When the (10-10)-oriented 180° domain wall in Al0.833Mg0.111Ta0.056N with the wurtzite structure (the zigzag inversion boundary IDB*, one random arrangement of 216 sites) is calculated with r2SCAN+rVV10, the mean bond length of Al (inside a domain) is 1.898 Å, the mean bond length of Mg (inside a domain) is 2.044 Å, the mean bond length of Ta (inside a domain) is 1.949 Å, the mean bond length of Al (at the wall) is 1.892 Å, the mean bond length of Mg (at the wall) is 2.043 Å and the mean bond length of Ta (at the wall) is 2.014 Å.
When an In atom (with a share of the trapped electrons; neighbours O at 2.16, 2.23, 2.24, 2.31 and 2.34 Å; nearest metal In at 2.96 Å; 2.6 Å from the defect) at interstitial H (charge -1; as a hydroxyl; nearest metals Zn at 2.4 Å, Zn at 2.4 Å, In at 2.6 Å, In at 2.7 Å and In at 2.9 Å) in amorphous phase of In-Ga-Zn-O with 3:1:2 cation stoichiometry is calculated with r2SCAN (remark: a learned potential made the glass; the structure isn't a minimum in HSE06; it may ionize in a larger cell; metals trap two of the electrons, and in HSE06 such forms are almost never as stable as charge +1; includes a lasting rearrangement of the glass), the gain of s electrons in the atom's sphere (relative to the same atom without the defect) is 0.08.
When a Si atom (bonded to 1 H at 1.71 Å and 4 Si at 2.35 to 2.54 Å; bonded to the added H; 3.6 Å into the Si from the interface) at interstitial H (charge -1; 3.0 Å into the Si from the interface) in a stack of Si(111) with an overlayer of SiO2 is calculated with HSE06 ΔSCF (remark: atoms' shifts narrowly missed their lab check; one small model of the interface; the frozen core made Si's shifts 12% too large in test molecules), the core-level Si 2p binding-energy shift (relative to the same atom without the defect) is -0.49 eV.
We ran HSE06 (relaxed in HSE06) on Cl on O's site in amorphous InGaZnO4 of low density (4.75 g/cm³) (at an O site originally bonded to Ga at 1.82 Å, In at 2.06 Å, In at 2.11 Å, Fermi level at the conduction band minimum, against ½Cl2 and ½O2) (remark: a learned potential made the glass; not checked against measurements; one site in one model; a lower form of another sort isn't counted) and found that its formation energy (charge +1) is 2.25 eV.
When the reaction butanal → C4H7O* + H* (as an enolate) on a-WO3 with 4.1 OH/nm² (W native oxide model) (1.46 nm² cell) is calculated with ωB97M-V//r2SCAN+rVV10 (remark: r2SCAN+rVV10 missed its lab check on barriers; a lower path may exist; one patch of a glass that a learned potential made), the activation barrier (from the adsorbed state) is 1.64 eV and the transition-state energy (relative to the separated reactants) is 0.58 eV.
When the N(O)–P(Si) pair in alpha-quartz SiO2 (#154) (charge -1, spin 1/2, about C1 symmetry, nucleus: O with 1 Si at 1.60 Å and 1 P at 1.71 Å, 1.71 Å from the atom with the most spin) is calculated with r2SCAN on HSE06 geometries (remark: this charge is never the stable one), the quadrupole coupling eQVzz/h of ¹⁷O is -5.39 MHz and the net spin on the atom (in its Voronoi cell) is 0.176 electrons.
We ran r2SCAN on Cl impurity at the Sigma 11 (113) symmetric tilt boundary about [1-10] in fcc Rh (one solute atom per 0.84 nm²) (remark: only its sign was checked against measurements) and found that its Rice-Wang change in the work of separation per solute atom (negative if embrittling) (solute left where the cleavage finds it) is -4.10 eV and its change in the work of separation per area (solute left where the cleavage finds it) is -0.78 J/m².
We ran scalar-relativistic r2SCAN on a two-atom system of uncharged Al and Ca in free space (lowest electronic state found) and found that its energy of the next electron configuration found above the lowest (2.6 Å apart) is 0.29 eV.
When a C atom (in C2H5; bonded to 3 H and C, and to Co of the surface) of reacted EtI (split into C2H5 (on Co) and I (on Co)) on adsorbate-free Co (0001) facet (coverage 1.19 per nm²) is calculated with RPBE ΔSCF on r2SCAN+rVV10 geometries (remark: its lab check passed, but had no case like this; other products may be lower), the core-level C 1s binding energy (from the Fermi level, calibrated to one measured line) is 284.72 eV.
When the band of the O-H stretch of OH bonded to two Al (mixed with the O-H stretch of weakly hydrogen-bonded OH bonded to two Al; one mode per cell) at the reacting site after the step O-H* + SiH2Cl2 → O-SiH2Cl* + HCl on hydroxylated α-Al2O3(0001), with 15.3 bridging OH per nm² (1.4 nm² cell) is calculated with r2SCAN+rVV10 (remark: such values missed their lab check in r2SCAN+rVV10; the product may have lower forms; rough for a hydrogen-bonded group), the anharmonic wavenumber (Morse estimate) is 3590 cm-1.
When the gas-phase dissociation InCl3(PMe3)⁺ (in loosely held pieces) → InCl2(PMe3) + Cl⁺ is calculated with ωB97M-V//ωB97X-D3(BJ) (remark: not checked against measurements), the dissociation energy at 0 K is 8.19 eV.
When a Be(Ga) center in monoclinic Ga2O3 (tetrahedral Ga site, charge -1) is calculated with HSE06, the distance from Be to O (the 2 nearest O) is 1.66 Å, the stretching force constant between Be and O (the 2 nearest O) is 4.1 eV/Å², the distance from Be to O (the 3rd nearest O) is 1.68 Å, the stretching force constant between Be and O (the 3rd nearest O) is 3.2 eV/Å², the distance from Be to O (the 4th nearest O) is 1.84 Å and the stretching force constant between Be and O (the 4th nearest O) is -1.8 eV/Å².
When polar orthorhombic (Pca21) HfO2 ((001) film at +3% biaxial strain) is calculated with LDA (remark: not checked against measurements), the mean static permittivity (at fixed strain) is 24.6, the static permittivity normal to the film (at fixed strain) is 23.7, the mean optical permittivity is 5.15, the static permittivity along the long axis a (at fixed strain) is 21.1, the static permittivity along b (at fixed strain) is 29.1 and the static permittivity along the polar axis c (at fixed strain) is 23.7.
When the reaction [S]* + Hf(NMe2)4 → NMe2* + [S]Hf(NMe2)3* (Hf(NMe2)4 = tetrakis(dimethylamido)hafnium) at a full inhibitor layer of benzenethiol (bound by PhSH → C6H5* + S* + ½ H2; 2.0 per nm²) on bare W(110) (1.48 nm² cell) is calculated with r2SCAN+rVV10 (remark: not checked against measurements), the reaction energy (from the separated reactants to the adsorbed products) is -0.51 eV and the reaction energy (from the separated reactants to the separated products) is 3.24 eV.
When the reaction Ni(CH3CH(CH2)CH3)(tmeda)Cl* + H* → Ni(tmeda)Cl* + CH3CH(CH3)CH3* on Al/Ni-terminated NiAl(110) (tmeda: tetramethylethylenediamine) is calculated with harmonic transition-state theory on RPBE//rev-vdW-DF2 (remark: further bonds break past the saddle), the log10 of the forward rate constant in s⁻¹ (200 °C, per site at unit coverages) is 4.1, the log10 of the forward rate constant in s⁻¹ (300 °C, per site at unit coverages) is 5.8, the log10 of the forward rate constant in s⁻¹ (400 °C, per site at unit coverages) is 7.0 and the log10 of the backward rate constant in s⁻¹ (300 °C, per site at unit coverages) is -7.3.
When the loss of one H atom from adsorbed Ti(NH)Br to the N/Ti-terminated TiN(100) surface, leaving TiNBr* and H* is calculated with rev-vdW-DF2 (remark: this method puts whole depositions too far uphill), the reaction energy (each species adsorbed separately) is 0.98 eV.
When F overlayer of adatoms on Al-terminated Al3Ti(110) (1.4 nm² cell) is calculated with RPBE//rev-vdW-DF2 (remark: not checked against measurements; the surface itself rearranges; may be far too high, as forms that rebuild the surface were set aside), the mean formation energy per adsorbate (15.0 per nm², against F2(g)) is -4.06 eV and the mean formation energy per adsorbate (18.6 per nm², against F2(g)) is -3.99 eV.
When the etch step (*Ge)2(*GeH)Si(OH) + HF(g) + HF(g) → (*Ge)2(*GeH)SiF + HF(g) + H2O(g) (HF replacing OH, with a second HF as the proton's relay) on OH/H-terminated Si0.5Ge0.5(100) (OH on Si and H on Ge in each dimer, alternating sides of the row) (at the Si that starts bonded to O at 1.66, Ge at 2.39, Ge at 2.39 and Ge at 2.46 Å, whose 1.66 Å bond breaks, 1.22 nm² cell) is calculated with HSE06-D3(BJ)//r2SCAN+rVV10 (remark: r2SCAN+rVV10 missed its lab check on barriers; one random arrangement of the alloy), the activation barrier (from the adsorbed state) is 0.93 eV, the transition-state energy (relative to the separated reactants) is -0.20 eV, the reverse barrier (from the adsorbed products) is 0.97 eV and the overall barrier (largest rise from any state to a later one, desorption included) is 0.93 eV.
We ran r2SCAN+rVV10 on wurtzite GaN with Mg on 12.5% of the cation sites and Hf on 12.5% of the cation sites (stress-free, one quasi-random Ga36Mg6Hf6N48 cell) and found that its density is 6.382 g/cm³, its effective polar phonon frequency (perpendicular to c) is 536 cm-1 and its effective polar phonon frequency (along c) is 476 cm-1.
When a W(Mo) center in bcc Mo is calculated with r2SCAN (remark: the same calculation in PBEsol missed its lab check), the isotropic principal value of the elastic dipole (positive if it expands the crystal) is 0.5 eV.
When anatase TiO2 ((100) film at +2% biaxial strain, space group Imma, the ideal anatase cell's axes) is calculated with LDA (remark: the same calculation in PBEsol on the r2SCAN+rVV10 structure missed its lab check), the optical permittivity along a is 7.07, the optical permittivity along b is 6.65 and the optical permittivity along c is 6.28.
We ran HSE06 on defect complex of an oxygen vacancy and an added nitrogen atom near the a-SiO2/a-InGaZnO4 heterointerface (model 2) (6.6 Å into the amorphous InGaZnO4 from interface 1) (remark: one site in one model; a metastable level; the glass itself may hold the carrier; includes a wider rearrangement of the stack; an unsure charge correction; this method missed its lab check) and found that its transition level above valence band of amorphous InGaZnO4 (+4/+3) is 2.36 eV.
When the gas-phase reaction Al(CH3)3 + Si(NH2)(OSiH3)3 → Al(CH3)2(NH2) + Si(CH3)(OSiH3)3 (second reactant: a molecular model of an amino group on oxide; surface modeled: silicon oxynitride) is calculated with ωB97X-D3(BJ), the reaction entropy at 298 K and 1 bar is -24.2 J/(mol K) and the zero-point contribution to the reaction enthalpy is 5.3 kJ/mol.
We ran harmonic transition-state theory on r2SCAN+rVV10//rev-vdW-DF2 on the transfer of one chlorine atom from adsorbed Mo(NH3)Cl2 to the Mo/N-terminated β-Mo2N(001) surface to leave adsorbed Mo(NH3)Cl (remark: the same calculation in rev-vdW-DF2 missed its lab check on barriers) and found that its log10 of the forward rate constant in s⁻¹ (200 °C) is 8.8, its log10 of the forward rate constant in s⁻¹ (300 °C) is 9.5, its log10 of the forward rate constant in s⁻¹ (400 °C) is 10.1 and its log10 of the backward rate constant in s⁻¹ (300 °C, per site at unit coverages) is 12.2.
When Pca2₁ Hf0.5Zr0.5O2 with 6.25% Y on cation sites, compensated by vacancies on 1.56% of O sites ((111) film at -2% biaxial strain, one quasi-random Hf15Zr15Y2O63 cell, uniform polarization reversal with the polar and spacer layers swapping roles) is calculated with LDA (remark: not checked against measurements), the switching barrier is 39.6 meV per formula unit, the energy of the reversed state relative to the start, with the dopants left in place is 21.1 meV per formula unit and the spontaneous polarization (half the charge switched along c) is 54.9 μC/cm².
We ran r2SCAN+rVV10 on the reaction Si-H + HF → Si-F + H2 of one molecule with one Si-H bond in amorphous SiN:H containing 20 at.% hydrogen (modeled as Si44N62H26) (at one 1.49 Å bond picked for a low product, with the attacked Si bonded to 1 H and 3 N, and the leaving H to 1 Si) (remark: not checked against measurements; the glass is a bond-switching model) and found that its energy of the molecule beside the bond before it reacts (relative to the free gas and the empty glass) is -0.16 eV.
When a freestanding [110]-oriented nanowire, 0.81 nm in diameter, of ZrN (#225) (14 atoms per repeat, as Zr7N7, 300 K, current along the wire) is calculated with PBEsol on rescaled r2SCAN geometries (remark: not checked against measurements; another spin state competes), the ballistic conductance (Fermi level shifted by -0.2 eV) is 3.25 G₀, the ballistic conductance (Fermi level shifted by -0.1 eV) is 3.14 G₀, the ballistic conductance (Fermi level shifted by +0.1 eV) is 2.70 G₀ and the ballistic conductance (Fermi level shifted by +0.2 eV) is 3.06 G₀.
We ran HSE06 on an O vacancy in a stack of orthorhombic Hf0.5Zr0.5O2 between W(001) electrodes with 6.0 more O per nm² (8.9 Å from the electrode's outer plane at interface 2, in the orthorhombic Hf0.5Zr0.5O2, at a site bonded to 2 Hf + 1 Zr, 7.5×10¹³ per cm²) (remark: one site in one model; the charge is unsure) and found that its charge state at the electrode's Fermi level is 2 e.
We ran transition-state theory on RPBE//r2SCAN+rVV10 on the etch step (*Ge)GeCl3 → *GeCl + GeCl2(g) (GeCl2 leaving; once the site has reacted with 2 Cl2) on Ge(100)-(2×1) surface with every surface dimer terminated by one Cl per atom (1.28 nm² cell) (remark: r2SCAN+rVV10 missed its lab check on barriers; includes the strain of a crowded layer) and found that its log10 of the rate constant of crossing the barrier in s⁻¹ (25 °C) is 7.0, its log10 of the rate constant of crossing the barrier in s⁻¹ (250 °C) is 9.5 and its log10 of the rate constant of crossing the barrier in s⁻¹ (600 °C) is 10.8.
When the reaction Ir(C2H4)2(Cp)* → Ir(cyclo[CCHCHCHCH])(C2H4)2* + H* on Ir(211) precovered with 5.5 H per nm² (1.82 nm² cell) is calculated with optB88-vdW//rev-vdW-DF2 (remark: the same calculation in rev-vdW-DF2 missed its lab check on clean surfaces' barriers; the clean surface's value is doubtful; it binds differently on the clean surface), the energy of the transition state less that on the clean surface, both relative to the gas is 1.48 eV.
When polar orthorhombic (Pca21) HfO2 with Al on 6.25% of the cation sites, Ce on 3.12% of the cation sites and compensating vacancies on 1.56% of the O sites (stress-free, one quasi-random Hf29Al2CeO63 cell, single domain, axis 1 the long one and 3 along the polarization as counted from fluorite) is calculated with PBEsol (remark: not checked against measurements), the piezoelectric constant d33 is -2.9 pm/V, the piezoelectric constant d31 is -2.2 pm/V, the piezoelectric constant d32 is -2.1 pm/V, the piezoelectric constant d15 is -1.6 pm/V, the piezoelectric constant d24 is 9.9 pm/V and the piezoelectric constant d33,f of a clamped film (along c) is -4.27 pm/V.
We ran r2SCAN+rVV10 on wurtzite-phase ZnO ((0001) film at +2% biaxial strain, uniform polarization reversal through the layered hexagonal structure) and found that its spontaneous polarization (half the charge switched along c) is 76.7 μC/cm², its mean travel of the anions relative to the cations is 1.109 Å and its effective charge of an anion over its travel is -2.05 e.